Calculated properties

When a Ga atom (bonded to 4 O at 1.82 to 1.89 Å) in low-density amorphous structure of InGaZnO4 at 4.75 grams per cubic centimetre (no defects, quench #8) is calculated with r²SCAN with semicore states (remark: such values missed their lab check; a learned potential made the glass), the ⁷¹Ga quadrupolar coupling constant C_Q is -21.9 MHz. When interstitial C next to interstitial C in diamond cubic Si in Fd-3m (charge -1, spin 1/2, about Cs symmetry, nucleus: Si with 4 Si at 2.32 to 2.36 Å, 3.14 Å from the atom with the most spin, mean of 2 alike) is calculated with DD-PBE0 on HSE06 geometries (remark: the isotropic part lacks core polarization), the Si-29 contact hyperfine constant is -32.5 MHz and the anisotropic ²⁹Si hyperfine constant b (A∥ = a + 2b) is -4.25 MHz.